DFT results

Formula  Space group  Functional  Result
tetragonal Ti2CrIr2AuAl2  P-4m2  r2SCAN  reflectance at 450 nm 47 %; reflectance at 550 nm 50 %; reflectance at 633 nm 50 %; reflectance at 650 nm 49 %
monoclinic LaYMg  C2/m  r2SCAN  net magnetic moment μ 0.13 μ_B/atom
tetragonal Rh2PtCu  I-4m2  r2SCAN  DOS at the Fermi level 0.75 per eV per atom
LiInSn2Br6  R3  r²SCAN+rVV10  CBM effective mass 0.70 m0